Calculated properties

amorphous InGaZnO4 with one O atom replaced by F (fluorine incorporated as fluoride, binding gallium at 2.16 Å and two indium atoms at 2.23 and 2.33 Å, defect charge +1) was studied in r2SCAN (remark: a learned potential made the glass), where its wavenumber of the highest harmonic normal mode of the defect in a frozen host equals 327 1/cm and its QTAIM charge of that F atom equals -0.80 e.

Within r2SCAN, F_O in amorphous In-Ga-Zn-O (In:Ga:Zn = 1:4:1) (charge -1, as a fluoride ion, with two electrons trapped near it, with F bonded to In at 2.04 Å, Zn at 2.06 Å) (remark: a learned potential made the glass; the ion has left its site, so it's more like an interstitial near a neutral vacancy) is found to have a wavenumber of the highest harmonic normal mode of the defect in a frozen host of 498 1/cm and a QTAIM charge of that F atom of -0.79 e.